First-principles data

monoclinic beryllium indium chloride BeInCl<sub>3</sub> (C2/m, no. 12); HSE06; calculated band gap 3.88 eV